Simulation summary

formula & symmetry & functional & result \\
\hline
LaCu3O4 & Pm-3n & r2SCAN+U & intensity reflection coefficient at 450 nm 19 %; intensity reflection coefficient at 550 nm 17 %; intensity reflection coefficient at 633 nm 12 %; intensity reflection coefficient at 650 nm 12 % \\
SrNiNpS$_3$ & Cmcm & r2SCAN & atomic volume 21.4 A^3/atom \\
K$_2$LiEuI$_6$ & Fm$\bar{3}$m & r2SCAN+rVV10 & unsigned on-site spin magnetic moment (Eu, w/ SOC) 6.44 μ_B; total spin magnetic moment with spin-orbit coupling 6.15 μB per formula unit \\
Rb$_2$PaPuO$_6$ & P4/mmm & r2SCAN+U & atomic volume 16.4 A^3/atom \\
Hf$_4$SiN$_2$ & Cmcm & r2SCAN & maximum ρλ over the transport axes 38.2 ×10⁻¹⁶ Ω m² \\
C$_{15}$H$_9$Cl$_2$NO$_3$ & P$\bar{1}$ & r2SCAN+rVV10 & distance between the nearest carbon and hydrogen atoms 1.08 Å; distance between the nearest carbon and oxygen atoms 1.23 Å; distance between the nearest oxygen and nitrogen atoms 1.23 Å; C–C nearest-neighbor distance 1.35 Å; distance between the nearest carbon and chlorine atoms 1.73 Å \\
YbUTe$_4$ & Imm2 & r2SCAN+rVV10 & DOS(E$_F$) 0.88 per eV per atom \\
C$_{14}$H$_{13}$BN$_6$ORuS & P$\bar{1}$ & r2SCAN+rVV10 & mean atoms-in-molecules (AIM) charge on S 0.13 e \\
Sr$_3$SnS$_4$ & I4/mmm & r2SCAN+rVV10 shifted to the HSE06 gap & ordinary refractive index at 589 nm 3.17; index of refraction along c at a wavelength of 589 nm 2.60 \\
Ni$_3$O$_4$ & C2/m & HSE06 & calculated band-gap energy 1.48 eV \\
La$_5$CoRe$_3$O$_{16}$ & P$\bar{1}$ & r2SCAN & average spin moment m$_s$ per Co site including the moments it induces 2.84 μ_B \\
Rb$_3$Ti$_3$P$_7$S$_{25}$ & P6$_3$ & r2SCAN+rVV10 & main component V$_{zz}$ of the EFG tensor at Rb -2.71 ×10²¹ V/m²; asymmetry parameter of the electric field gradient at Rb 0.18; magnitude of C$_Q$(Rb) 8.74 MHz; position of the highest-frequency peak in the rubidium NQR spectrum 4.39 MHz; main component V$_{zz}$ of the EFG tensor at Ti -1.47 ×10²¹ V/m²; asymmetry parameter of the electric field gradient at Ti 0.50 \\
TaIr2Ge2 & Pnnm & r2SCAN & Ge 4p orbital occupancy per atom 2.7; mean energy of the filled germanium 4p states measured from the Fermi level -4.70 eV \\
BaMnPuO$_6$ & P$\bar{3}$1c & r2SCAN & μ_Mn 2.44 μ_B; μ_Pu 2.08 μ_B \\
ZrPtAu & Cmcm & r2SCAN & stiffness coefficient c$_{11}$ 315 GPa; stiffness coefficient c$_{12}$ 130 GPa; stiffness coefficient c$_{13}$ 86.9 GPa; stiffness coefficient c$_{22}$ 318 GPa; stiffness coefficient c$_{23}$ 124 GPa; stiffness coefficient c$_{33}$ 317 GPa \\
Cs2Ni3PdF12 & R-3m & r2SCAN+U & Curie–Weiss temperature -52 K \\